DD-RSH-CAM run on K2Na2PoSe in P4/nmm, tetragonal finished: calculated minimum direct band gap = 2.630 eV
TM run on As2SSe2 in R-3m, rhombohedral, uniaxial strain ε = -1.2% along [11-20] finished: calculated minimum direct band gap = 0.607 eV
DFT-r2SCAN run on KAuCdS2 in P2/c, monoclinic, uniaxial strain ε = +1% along [100] finished: calculated minimum direct band gap = 2.798 eV
DFT-HSE06 run on PbGe3Si14C2 in Pm, monoclinic, (100)-plane biaxial strain: +1% finished: calculated minimum direct band gap = 0.178 eV
revPBE0 run on Cs2Mg2KTlTe4 in Cm, monoclinic, shear strain of +4.5% between the [100] and [010] directions finished: calculated minimum direct band gap = 3.353 eV
DFT-HSE06 run on Ti2MoTe6 in P-6m2, hexagonal finished: calculated minimum direct band gap = 1.034 eV
DSH run on Cl in Cmce, orthorhombic finished: calculated minimum direct band gap = 6.595 eV
MN12-SX run on K2CdZnF6 in Fm-3m, cubic, cell parameters taken from Rb2CdZnF6 finished: calculated minimum direct band gap = 5.349 eV
HSE06+D3(BJ) run on C2H6Hg in P21/c, monoclinic finished: calculated minimum direct band gap = 5.272 eV
DFT-HSE06 run on ordered BeS0.5Se0.5 in I-42d, tetragonal, (100)-plane biaxial strain: -2% finished: calculated minimum direct band gap = 3.476 eV, hole eff. mass (directional harmonic avg.) = 0.454 m_0, strain-induced change in total energy = 6.875 meV per atom, avg. in-plane stress (+ = tension) = -3.559 GPa
HSE06+D3 run on C8H26Al2N4 in P-1, triclinic finished: calculated minimum direct band gap = 5.137 eV
HSE06+D3 run on Bi2Sb2Te3S3 in Pm finished: calculated minimum direct band gap = 0.569 eV
GW (G0W0@HSE06) run on alpha-Hg2MoO4 in C2/c, monoclinic finished: calculated minimum direct band gap = 3.333 eV
evGW0@r²SCAN run on K2SnCl4I2 in I4/mmm finished: calculated minimum direct band gap = 4.027 eV, median of the optical transition energies = 10.69 eV
HSE06+D3 run on C6H6N2O4S in Cc, monoclinic, at a pressure of 1.5 GPa finished: calculated minimum direct band gap = 3.761 eV
GLLB-SC run on RbAlP in C2/m, monoclinic finished: calculated minimum direct band gap = 2.082 eV